DFT results

Crystal  Symmetry  System  Method  Mean atomic volume [Å³/atom]
SrMgSb  I4/mmm  at 4 GPa  PBEsol  27